## rhombohedral LaAlO3 (R-3c), N on O's site next to a vacancy of Al, charge +2, atom: Al with 5 O at 1.78 to 1.88 Å, 3.6 Å from the defect
HSE06 ΔSCF on r²SCAN geometries results
remark: such values missed their lab check, which had only other elements
ΔEB(Al 2p) relative to the perfect crystal: 0.47 eV